DFT results

formula & system & theory & remark & ΔS$_r$(T = 298 K, P = 1 bar) [J/(mol K)] & zero-point energy correction to the reaction enthalpy [kJ/mol] \\
\hline
gas-phase reaction Mo(N(CH3)2)4 + cyclo[NHSiH2NHSiH2] → Mo(NHSiH2NHSiH2N(CH3)2)(N(CH3)2)3 & second reactant: a molecular model of a silazane ring of two Si; surface modeled: silicon nitride & ωB97X-D3(BJ) & a structure keeps a stray imaginary mode & -160.4 & 8.5 \\